Q: What does GAM give for Al3MoRu2 in P4/mmm?
A: The B0 is 191 GPa.

Task: estimate the SevenNet-0 (machine-learned potential) result for Sr2ZnNSb in P21/m.
Answer: B0 38 GPa

Task: estimate the HSE result for Ba₂PtCuSb₂ in P6̄m2.
Answer: B0 54 GPa

Task: estimate the PET-OMat-S (machine-learned potential) result for Cu7Pd2 in P-31m.
Answer: B0 149 GPa